W2Mo2SSe7 (space group P3m1) / rVV10 / cell volume per atom: 21.0 Å^3/atom